Formula	Space group	Functional	Magnetic moment [μB per atom]
trigonal LiBaInAs2	P3m1	HSE06	0.00
rhombohedral CaGeF	R-3m	r2SCAN	0.00
orthorhombic Li2PdPt	Pnnm	r²SCAN+rVV10	0.00
trigonal Fr2YAcS4	P-3m1	r2SCAN	0.00
Na2LiAlF6	C2/c	r²SCAN+rVV10	0.00
La4Ac	Cmcm	r²SCAN+rVV10	0.00
orthorhombic BaSrTi2O6	Pmm2	r²SCAN+rVV10	0.00
rhombohedral Mg4O3(CN2)	R-3m	r2SCAN	0.00